Calculated properties

clean NiSi(010) slab (Miller indices referred to the Pnma cell with b shortest), C atom (bonded to 3 H and N; one of 6 alike) of intact adsorbed SiH(NMe2)3, surface coverage 0.89 nm⁻² / RPBE ΔSCF on r²SCAN+rVV10 geometries (remark: not checked against measurements; the thin slab distorts; the surface is metastable, as it has a lower form; at best metastable, as a reacted form is lower; the hole is probably overscreened in this small cell; a charge-transfer final state, so the main line may lie higher) / C 1s core-level shift relative to C bonded to 3 H and N in gas-phase SiH(NMe2)3, with the work function of the adsorbate-free surface added 0.07 eV
silicon dangling bond back-bonded to one oxygen and two germanium atoms near the interface of HfO2/SiO2 on Si0.75Ge0.25(001) biaxially strained to match silicon, 0.4 Å into the Si0.75Ge0.25 from interface 4, the lower (001) face of Si0.75Ge0.25 against SiO2, total charge 0, reaction: among the atoms of Si-H + HCl, a step that breaks Si-H, O-H and Hf-Cl and forms Si-Cl and H-H / RPBE (remark: one path at one site in one model; a more direct path may be much lower; not checked against measurements) / TS energy vs. isolated neutral passivated site + HCl(g) 1.12 eV
NiSi2 [Fm-3m], free-standing 0.93 nm thick (111) film, 9 atomic layers, both faces Si-terminated and cut 0.78 Å above the next Ni layer / RPBE on rescaled r²SCAN geometries / Fermi-level DOS per atom 0.412 states/(eV atom)
gaseous MoCp(OMe)⁺, cation of: (cyclopentadienyl)(methoxo)molybdenum / ωB97M-V//ωB97X-D3(BJ) / multiplicity of the electronic ground state 4